r²SCAN+rVV10 gives PuS3 in P21/m a mean atoms-in-molecules (AIM) basin volume for Pu of 18.0 Å^3 and a mean atoms-in-molecules (AIM) basin volume for S of 25.3 Å^3.